Crystal	Method	Remark	Thermochemical threshold at 0 K [eV]
the gas-phase dissociative electron attachment e⁻ + AlH(nBu) → AlH + nBu⁻	B2GP-PLYP-D3(BJ)//ωB97X-D3(BJ)	not checked against measurements	1.88
gas-phase electron-impact dissociative ionization e + InBr₃ → InBr₂⁺ + Br + 2e	B2GP-PLYP-D3(BJ)//ωB97X-D3(BJ)	not checked against measurements	10.92
gas-phase dissociative ionization e⁻ + RhMeCl → RhCl⁺ + CH3 + 2 e⁻	B2GP-PLYP-D3(BJ)//ωB97X-D3(BJ)	not checked against measurements	11.19
dissociative electron ionisation of an isolated SnFBr₂ molecule giving neutral SnBr₂, F⁺ and 2 outgoing electrons	r²SCAN-D4//ωB97X-D3(BJ)	not checked against measurements	20.68